Simulation summary

Within HSE06@PBE, hexagonal CaFCl (P63/mmc) ([1-100] axis strained uniaxially by -0.75%) is found to have a theoretical smallest valence-to-conduction band gap at the same k-point of 7.173 eV.
Within DFT-PBEsol, trigonal Ti2MoN3 (P-3m1) is found to have an atomic volume of 9.4 A^3/atom.
orthorhombic W3Ge2Si4 (Fmm2) ([010] axis strained uniaxially by -1.2%) was studied in DFT-PBEsol, where its first-shell W bond distance (max.) equals 2.713 Å and its mean strain normal to the load axis equals 0.172 %.
Within DFT (LDA), Ta2MoZn (Fm-3m) (remark: doubtful) is found to have a D(E_F) of 0.204 states/eV per atom and a mean magnitude of the group velocity on the Fermi surface of 2.802 10⁵ m/s.
Within DFT-PBE, CrFeAlSb (P21) (+1% uniaxial strain along [001]) is found to have an atomic volume of 15.4 A^3/atom.
NbCoPb (F-43m) was studied in DFT-PBEsol, where its frequency of the lowest Γ-point optical mode (negative values denote imaginary frequencies) equals 182.2 cm^-1.
WVN2 (P3m1) was studied in PET-OMat-S (machine-learned potential), where its bulk modulus equals 352 GPa.
Within Stillinger-Weber (force field), rhombohedral ordered Cd0.5Zn0.5Se0.5Te0.5 (R3m) ((10-10) in-plane biaxial strain of -1.2%) is found to have an atomic volume of 27.7 A^3/atom.
Within DFT-PBE, tetragonal ordered Na0.8Li0.2Br (I4/mmm) is found to have a ΔE_f of -1.63 eV per atom.
AgPNCl (R3m) was studied in rev-vdW-DF2, where its calculated density equals 5.125 g/cm^3, its nearest-neighbor distance averaged over all atoms equals 2.292 Å, its length of lattice vector a equals 2.960 Å, its c lattice constant equals 24.12 Å and its average distance from the P site to its 3 nearest neighbors equals 1.922 Å.
Within GW (G₀W₀@PBEsol), trigonal ordered Sc0.5Al0.5N (P3m1) (at a pressure of 12 GPa) is found to have a theoretical bandgap of 4.52 eV.
monoclinic SnMoSe4 (P2/m) was studied in r2SCAN+rVV10 (remark: doubtful: it includes the strain energy of another functional's geometry), where its ΔE_f equals -0.38 eV per atom.
Within PBE0+D3(BJ), orthorhombic ordered Ba0.5Sr0.5Hf0.5Ti0.5O3 (Pmmm) (-3% strain along the [001] axis, no transverse cell relaxation) is found to have a theoretical smallest valence-to-conduction band gap at the same k-point of 4.714 eV.
β-quartz SiO2 was studied in DFT-PBEsol, where its conduction-band effective mass equals 0.52 m0. Measurements on SiO2 (amorphous) find an electron mass of 0.5 m_e (film, tunnelling effective mass, thermally grown thin oxide, Fowler-Nordheim tunnelling).
tetragonal Ba2MnFeO6 (P4/mmm) ((001) in-plane biaxial strain of +1%) was studied in DFT-PBEsol, where its atomic volume equals 11.9 A^3/atom.
trigonal CsFeMo2O8 (P-3m1) was studied in SCAN, where its ΔE_f equals -2.14 eV per atom.
monoclinic B3N2P (Cm) ([010] axis strained uniaxially by -2.4%) was studied in DFT-PBEsol, where its first-shell B bond distance (max.) equals 1.682 Å and its mean strain normal to the load axis equals 0.271 %.
InY2AlN4 (P-4m2) was studied in DFT-PBE, where its theoretical bandgap equals 0.17 eV.
tetragonal Sr2RuSnO6 (I4/m) (at a pressure of 5 GPa) was studied in DFT-PBEsol, where its magnetization M equals 0.20 Bohr magnetons per atom.
A 2D form of ordered NbS0.5Se1.5 (constrained to the Mo2SSe3 lattice) was studied in DFT-PBE, where its theoretical bandgap equals 0.00 eV.
tetragonal Lu2Pd2Si (P4/mbm) was studied in DFT-PBEsol, where its density of electronic states g(E) within roughly 0.2 eV on either side of the Fermi level equals 0.490 states/eV per atom.
monoclinic Ge5Si7 (Cm) was studied in RPBE (remark: doubtful: it includes the strain energy of another functional's geometry), where its ΔE_f equals 0.03 eV per atom.
Within PBE+D3(BJ), rhombohedral BiSb3Se2Te4 (R3m) is found to have a length of lattice vector a of 4.222 Å, a c lattice constant of 58.52 Å, a calculated density of 6.852 g/cm^3 and a nearest-neighbor distance averaged over all atoms of 2.972 Å.
Within DFT-r2SCAN, trigonal ZrSiC2 (P3m1) ((0001) in-plane biaxial strain of -1.6%) is found to have a hole effective mass (harmonic mean over directions) of 0.845 m0, a strain energy E_s of 7.459 meV per atom and a mean in-plane stress (negative in compression) of -5.767 GPa.